Calculated properties

RbKMg6Cd2P6 [Fmm2] by SCAN (remark: doubtful: it includes the strain energy of another functional's geometry) => energy of mixing from KMg3CdP3 and RbMg3CdP3 in the Pmm2 structure 0.445 meV/atom